Task: estimate the DFT-LDA result for layered hexagonal (held flat) GaN with Mg on 16.7% of the cation sites and Zr on 16.7% of the cation sites (stress-free, one quasi-random Ga32Mg8Zr8N48 cell) (remark: not checked against measurements).
Answer: relative energy with respect to the wurtzite phase 214.9 meV per formula unit

Q: What does r2SCAN meta-GGA give for zb-GaN:Ca,Ta with Ca on 8.33% and Ta on 4.17% of cation sites (stress-free, one quasi-random Ga42Ca4Ta2N48 cell) (remark: not checked against measurements)?
A: The relative energy with respect to the wurtzite phase is 66.3 meV per formula unit.

Task: estimate the DFT-LDA result for rock salt AlN with Ca on 8.33% of the cation sites and Si on 8.33% of the cation sites (stress-free, one quasi-random Al40Ca4Si4N48 cell) (remark: the same calculation in r2SCAN+rVV10 missed its lab check).
Answer: relative energy with respect to the wurtzite phase 227.7 meV per formula unit

Task: estimate the r2SCAN meta-GGA result for zinc blende Al0.67Sc0.33N with La on 8.33% of the cation sites (stress-free, one quasi-random Al28Sc16La4N48 cell) (remark: not checked against measurements).
Answer: relative energy with respect to the wurtzite phase 118.9 meV per formula unit

Q: What does r2SCAN meta-GGA give for sphalerite-type GaN with Sc occupying 33.3% of the cation sublattice (stress-free, one quasi-random Ga32Sc16N48 cell) (remark: not checked against measurements)?
A: The relative energy with respect to the wurtzite phase is 69.0 meV per formula unit.

Q: What does HSE06 on r²SCAN+rVV10 geometries give for nonpolar layered hexagonal ZnO in which the layers are held flat and magnesium substitutes for 25% of all cations while occupying only alternate basal layers (stress-free, Zn36Mg12O48 cell) (remark: not checked against measurements)?
A: The relative energy with respect to the wurtzite phase is 84.5 meV per formula unit.

Task: estimate the HSE06 on r²SCAN+rVV10 geometries result for rock salt AlN with Y on 50% of the cation sites (stress-free, one quasi-random Al24Y24N48 cell) (remark: the same calculation in r2SCAN+rVV10 missed its lab check).
Answer: relative energy with respect to the wurtzite phase 220.8 meV per formula unit

Task: estimate the DFT (PBEsol) result for rock salt AlN with Ga on 83.3% of the cation sites (stress-free, one quasi-random Ga40Al8N48 cell) (remark: the same calculation in r2SCAN+rVV10 missed its lab check).
Answer: relative energy with respect to the wurtzite phase 773.0 meV per formula unit

Q: What does DFT (PBEsol) give for Al0.83Sc0.17N:La (4.17 cat%), layered hexagonal structure with the layers fixed flat (stress-free, one quasi-random Al38Sc8La2N48 cell) (remark: not checked against measurements)?
A: The relative energy with respect to the wurtzite phase is 159.6 meV per formula unit.

Task: estimate the HSE06 on r²SCAN+rVV10 geometries result for Ge-doped zinc-blende Al0.75Sc0.25N (12.5% of cation sites) with 4.17% compensating cation vacancies (stress-free, one quasi-random Al28Sc12Ge6N48 cell) (remark: not checked against measurements).
Answer: relative energy with respect to the wurtzite phase 95.1 meV per formula unit

Q: What does r²SCAN+rVV10 give for rock salt-type AlN:Mg,Zr (12.5% Mg, 12.5% Zr, relative to all cations) (stress-free, one quasi-random Al36Mg6Zr6N48 cell) (remark: this method missed its lab check)?
A: The relative energy with respect to the wurtzite phase is 171.9 meV per formula unit.

Task: estimate the DFT (PBEsol) result for Ge-doped zinc-blende AlN (12.5% of cation sites) with 4.17% compensating cation vacancies (stress-free, one quasi-random Al40Ge6N48 cell) (remark: not checked against measurements).
Answer: relative energy with respect to the wurtzite phase 46.3 meV per formula unit